Calculated properties

Calculations on zinc blende AlP [F4̄3m, #216] with LAK yield a computed Eg,dir − Eg (LAK) of 2.06 eV.